{"formula": "dried amorphous SiO2, with strained, exposed Si and 1.4 free OH per nm²", "case": "(dimethylamino)trimethylsilane adsorbed, 1.45 nm² cell, gas at 10 Pa", "xc": "transition-state theory on optB88-vdW//r2SCAN+rVV10", "remark": "not checked against measurements; one patch of a glass that a learned potential made; the slab has a lower form", "log10 of the equilibrium fractional coverage of the molecular (non-dissociated) precursor state at 250 °C, ignoring its reactions": 0.0}